α-cristobalite SiO$_2$(101) surface with 4.9 single silanol groups per nm², band of the antisymmetric deformation of CH3 bonded to Si (4 modes per cell) at the reacting site after the step O-H* + SiMe3(OEt) → O-SiMe2(OEt)* + CH4, slab model with a cell area of 1.6 nm² by r2SCAN+rVV10 (remark: such values missed their lab check in r2SCAN+rVV10; the product may have lower forms) -> intensity-weighted band centre (harmonic) 1445 1/cm, ω$_{harm}$ (D in place of H) 1042 1/cm